DFT results

Na2LiRh3O6 [No. 12] was studied in hybrid DFT (HSE06), where its calculated largest spacing between adjacent energy levels near the Fermi level equals 3.156 eV and its calculated energy gap between occupied and unoccupied states equals 3.156 eV.

Within DFT (PBEsol), a Ga atom occupying a Ge lattice site (Ga_Ge) in scheelite zirconium germanate (1 in 4) is found to have a calculated largest spacing between adjacent energy levels near the Fermi level of 3.896 eV and a calculated energy gap between occupied and unoccupied states of 0.000 eV.

Within DFT (PBE), a Na atom occupying a K lattice site (Na_K) in buetschliite (K2CaC2O6) (1 in 8) is found to have a calculated largest spacing between adjacent energy levels near the Fermi level of 4.181 eV and a calculated energy gap between occupied and unoccupied states of 4.181 eV.

Within PBE0@PBE, a neutral Se vacancy (site 2 of 5) in Ga8Se5S3 [Cm] (32-atom cell) is found to have a calculated largest spacing between adjacent energy levels near the Fermi level of 1.456 eV and a calculated energy gap between occupied and unoccupied states of 1.456 eV.

Within PBEsol0, LaGaTe3 [P3m1] is found to have a calculated largest spacing between adjacent energy levels near the Fermi level of 1.460 eV and a calculated energy gap between occupied and unoccupied states of 1.460 eV.

Se substituting for P in Al3PAsSb [P3m1] (1 in 4) was studied in PBE0, where its calculated largest spacing between adjacent energy levels near the Fermi level equals 0.802 eV and its calculated energy gap between occupied and unoccupied states equals 0.000 eV.

An O atom occupying a H lattice site (O_H) (next to 1 Si) in ZnSiH6 [No. 74] (1 in 24) was studied in DFT (PBE), where its calculated largest spacing between adjacent energy levels near the Fermi level equals 1.579 eV and its calculated energy gap between occupied and unoccupied states equals 0.000 eV.

ordered Si2.5Ge0.5N4 [No. 6] was studied in HSE06@PBE, where its calculated largest spacing between adjacent energy levels near the Fermi level equals 5.503 eV and its calculated energy gap between occupied and unoccupied states equals 5.503 eV.